Calculated properties

When Sr4Rh2Ag (Cm, monoclinic) is calculated with DFT-r2SCAN, the mean Sr Bader volume is 25.3 Å³, the mean Rh Bader volume is 39.7 Å³ and the mean Ag Bader volume is 42.5 Å³.